Task: estimate the rev-vdW-DF2 result for B substituting for Te in Nb3Te (Pm-3n) (1 in 8).
Answer: density of states within about 0.4 eV of the Fermi energy 0.521 states/eV per atom

Q: What does r2SCAN+SOC give for a Ti_Sc center in tetragonal ScPt2Si2 (No. 129) (substituted fraction x = 1/8)?
A: The density of states within about 0.4 eV of the Fermi energy is 0.402 states/eV per atom.

Q: What does r²SCAN give for monoclinic Ge2Si7C3 (No. 8)?
A: The density of states within about 0.4 eV of the Fermi energy is 0.097 states/eV per atom.

Task: estimate the GGA-PBEsol result for TaRuCu4 (F-43m).
Answer: density of states within about 0.4 eV of the Fermi energy 0.617 states/eV per atom

Q: What does HSE give for a neutral V_In center (site 1 of 5) in triclinic In5AlN5As (No. 1) (simulation box of 24 atoms) (remark: doubtful: a missing or small moment may come from starting with too little spin, or none)?
A: The density of states within about 0.4 eV of the Fermi energy is 0.198 states/eV per atom.

Task: estimate the HSEsol result for hexagonal URhGa (No. 189).
Answer: density of states within about 0.4 eV of the Fermi energy 0.498 states/eV per atom, spin polarisation in the vicinity of the Fermi level 8.03 % and maximum site-projected spin moment 1.966 μ_B

Q: What does SOGGA give for tetragonal RuCo3CuAl3 (No. 99)?
A: The density of states within about 0.4 eV of the Fermi energy is 0.730 states/eV per atom, the spin polarisation in the vicinity of the Fermi level is -36.68 % and the maximum site-projected spin moment is 1.659 μ_B.

Q: What does HSE06+D3(BJ) give for an Ag_Si center in 1T-silicon ditelluride (No. 164) (substituted fraction x = 1/9)?
A: The density of states within about 0.4 eV of the Fermi energy is 0.283 states/eV per atom.

Task: estimate the r²SCAN result for an Au_Ru center (site 2 of 2) in six-layer hexagonal barium ruthenate (substituted fraction x = 1/6).
Answer: density of states within about 0.4 eV of the Fermi energy 0.645 states/eV per atom

Q: What does HSEsol give for tetragonal Y2RuAgC (No. 123)?
A: The density of states within about 0.4 eV of the Fermi energy is 0.366 states/eV per atom.

Q: What does TASK give for tetragonal TiAu3Zn2 (No. 123)?
A: The density of states within about 0.4 eV of the Fermi energy is 0.373 states/eV per atom, the spin polarisation in the vicinity of the Fermi level is 15.30 % and the maximum site-projected spin moment is 1.042 μ_B.

Task: estimate the r2SCAN+rVV10 result for tetragonal CaNiSb2 (No. 129).
Answer: density of states within about 0.4 eV of the Fermi energy 0.539 states/eV per atom